Computed values

- ZrHf5N4O6 (Cm, no. 8): MACE-MPA-0 (machine-learned potential) bulk modulus 180 GPa
- Cd2Mg2STe3 (Cm, no. 8): PET-OMAD-S+D3(BJ) (machine-learned potential) bulk modulus 45 GPa
- Rh4UYB4C2 (Cmmm, no. 65): PET-OMat-S (machine-learned potential) bulk modulus 206 GPa
- Sc4SbTeS2 (P2/m, no. 10): DFT (PBEsol) bulk modulus 88 GPa
- HgCd2SeTe2 (Cmc2_1, no. 36): PET-OMat-S (machine-learned potential) bulk modulus 37 GPa
- Y2LaB6 (R-3m, no. 166): PET-OMat-S (machine-learned potential) bulk modulus 133 GPa
- Sn2CdPbSeS3 (Cm, no. 8): DFT (PBEsol) bulk modulus 59 GPa
- InAlPSb (P3m1): HSE06 hybrid DFT bulk modulus 59 GPa